crystal; system; method; remark; equivalent sphere diameter above which it is more stable than the rutile (P42/mnm) phase (at that phase's density) [nm]
a Wulff-shaped particle of α-PbO2-type (Pbcn) TiO2; with water at a chemical potential of -1.5 eV from a free molecule's energy at 0 K, from bulk and surface energies alone; one-shot HSE06 on r2SCAN+rVV10 orbitals and geometries; "the same calculation in r2SCAN+rVV10 missed its lab check; probably wrong, as the bulk phases come out in the wrong order"; 67